DFT results

compound & space group & functional & magnetic moment [Bohr magnetons per atom] \\
\hline
Co$_{3}$NbLi$_{4}$O$_{8}$ & R$\bar{3}$m, #166 & PBE+U & 0.62 \\